First-principles data

r2SCAN gives CaCdOS in Pmm2 an E_f of -1.9 eV/atom.
HSE06 gives Na substituting for K in KH4F5 in I41/a (1 in 4) a lattice parameter a of 6.276 angstrom, a unit-cell edge length c of 12.87 angstrom, an average distance from the impurity site to the 8 nearest atoms of 2.537 angstrom and a volume change per atom of -5.333 %.
PET-OMat-S (machine-learned potential) gives V9W2 in C2/m a bulk modulus of 186 GPa.
HSE06 predicts that Cr2Se2ClI in Pmm2 (remark: doubtful) has an effective mass of electrons of 0.62 mₑ.
HSE06 gives a P-on-Se substitution (next to 2 Hg and 2 Zn) in HgZn2SSe2 in Imm2 (1 in 10) a calculated widest DOS gap near the Fermi level EF of 1.302 eV and a calculated gap between the highest occupied and lowest unoccupied levels of 0.000 eV.
BEEF-vdW predicts that Ni substituting for S in β-GaS in P63/mmc (1 in 16) (remark: doubtful: it includes the strain energy of another functional's geometry) has a substitution energy E_sub of 3.1 eV.
PBEsol gives an As-on-Ge substitution (next to 3 In) in Ba3In2Ge4 in C2/m (1 in 12) a substitution energy E_sub of -0.5 eV.
PBEsol predicts that ordered CdSe0.4Te0.6 in Imm2 has an E_f of -0.4 eV/atom.
r2SCAN+rVV10 predicts that Cs2Sb in Pnma has a calculated widest DOS gap near the Fermi level EF of 0.609 eV and a calculated gap between the highest occupied and lowest unoccupied levels of 0.609 eV.
GAM predicts that La2Ir4Sn3Sb in P-4m2 has a DOS within ~0.4 eV of EF of 0.636 states/eV per atom.
MS1 gives a neutral Pd vacancy (site 2 of 2) in Ti5Pd3 in P4/mmm (32-atom cell) a DOS within ~0.4 eV of EF of 0.896 states/eV per atom.
MACE-MPA-0 (machine-learned potential) gives the (001) surface of NbRhAs2 in Pnma (12.7 Å film) a surface energy σ of 1.5 J m⁻².
PET-MAD-S 1.6 (machine-learned potential) gives a Hf-on-Nb substitution (5-fold site) in γ-Nb4N3 in I4/mmm (1 in 20) a substitution energy E_sub of -1.3 eV.
PBEsol predicts that Sr3Lu4O9 in R3 has a calculated band gap of 3.2 eV.
PBEsol predicts that In3S4 in I41/amd has a lattice parameter a of 7.789 angstrom and a unit-cell edge length c of 10.93 angstrom.
HSE06 predicts that a thin (010)-oriented layer of V4Ni2P3 (about 10 Å thick ({10-10} on the underlying hexagonal axes)) has a work function φ of 4.1 eV.